Simulation summary

[r2SCAN+rVV10] Si,Ce-codoped polar orthorhombic Hf₀.₅Zr₀.₅O₂ (Pca2₁) with 3.12% Si and 3.12% Ce on the cation sites, fully relaxed Hf₁₅Zr₁₅SiCeO₆₄ supercell, one special quasi-random structure: direction-averaged clamped-strain static permittivity = 23.5, static dielectric constant along the long a axis at fixed strain = 20.6, static relative permittivity εr along the b axis at constant strain = 24.8, static dielectric tensor component ε33 at fixed strain, with 3 along the polar axis c = 25.2
[ωB97M-V/SMD//B3LYP-D4] third transition state in the aqueous cleavage of the Si-O bond of Si(OSiH3)(OH)F-OSiH3 (a cluster model of SiO2) by two HF, 3 further explicit waters, etchant at 1 mol/L, its parts already together, associative path; at this point: Si-O breaks: WBI of the Si–O bond to the leaving group = 0.21, IAO charge on the central Si atom = 2.00 e, IAO charge q(O) of the leaving atom = -0.87 e
[DLPNO-CCSD(T)/CBS//B3LYP-D4 plus ωB97M-V/SMD solvation] the aqueous cleavage of the Si-Si bond of SiH3-SiH3 (a cluster model of silicon) by OH⁻, 1 further explicit water, etchant at 1 mol/L, associative path (remark: this method missed its lab check; with so few waters the separated reactants lie too high, so the etchant seems too reactive): ΔG(separated reactants → reactant complex) at 25 °C = 27.2 kJ mol⁻¹, relative Gibbs energy of TS1 (Si-O formation, 25 °C, separated reactants taken as zero) = 39.9 kJ mol⁻¹, ΔG(INT1, adduct) at 25 °C relative to separated reactants = 14.6 kJ mol⁻¹, ΔG‡ of TS2 (Si–Si scission, 25 °C) measured from the separated reactants = 25.0 kJ mol⁻¹, Gibbs energy of the 2nd intermediate with respect to the infinitely separated reactants at 25 °C (bond ruptured, new group attached to the centre) = -4.5 kJ mol⁻¹, ΔG‡ for H transfer via TS3 measured from the separated reactants at 25 °C = 1.2 kJ mol⁻¹
[r2SCAN on r2SCAN+rVV10 geometries] bare Mo(110), C atom (in C2H6FSi; bonded to 3 H and Si) of reacted SiMe3F (split into C2H6FSi (on Mo) and CH3 (on Mo)), coverage 0.89 per nm² (remark: other products may be lower): atoms-in-molecules (AIM) charge on C in the ground state = -0.72 e, Bader charge of C with the core hole (hole charge included) = -1.36 e, increase in the adsorbate's Bader electron population with the core hole (an overestimate of the charge transfer) = 0.63
[PBE0-D3(BJ)//ωB97X-D3(BJ)] electron-impact ionization of the gaseous pyridine adduct of Co(CO)(NO) with loss of neutral pyridine, giving Co(CO)(NO)⁺ and 2 electrons, py: pyridine (remark: not checked against measurements): thermodynamic energy threshold E_thr at 0 K = 8.74 eV
[ωB97X-D3(BJ)] gas-phase Ir(hfac)(CO) + SiH₂Cl₂ oxidative addition yielding IrH(SiHCl₂)(hfac)(CO), hfac: hexafluoroacetylacetonate: separation in the product of the silicon and hydrogen atoms whose bond was cleaved = 2.40 Å, Mayer bond order of the broken Si-H bond in the product = 0.12, product Ir-Si bond length (bond formed by the reaction) = 2.26 Å, Mayer bond order of the new Ir-Si bond in the product = 1.08, product Ir-H bond length (bond formed by the reaction) = 1.57 Å, Mayer bond order of the new Ir-H bond in the product = 0.84
[PBEsol on r2SCAN geometries] amorphous ZrB₂ with one Zr atom replaced by Si, mean across local environments, one per site (remark: not checked against measurements; a learned potential made the glass; some hops differ from the host atom's; sites were chosen for an easy hop of the host's atom): binding energy with an adjacent zirconium vacancy, positive when binding is favorable = 0.24 eV
[r2SCAN meta-GGA] a-In–Ga–Zn–O with cation ratio In:Ga:Zn = 4:1:1, O atom (bonded to 2 In and 1 Ga; 3.09 Å from the defect) at an O vacancy with one H 4.2 Å away (charge -1; as H on metal; the missing O was bonded to 1 In and 2 Ga; the metals nearest to the vacant site are Zn at 1.7 Å, In at 1.8 Å, In at 2.3 Å, In at 2.4 Å and Ga at 3.5 Å) (remark: such values missed their lab check; a learned potential made the glass; metals trap two of the electrons, and in HSE06 such forms are almost never as stable as charge +1): ¹⁷O C_Q = 3.75 MHz, asymmetry parameter of the nuclear quadrupole interaction = 0.81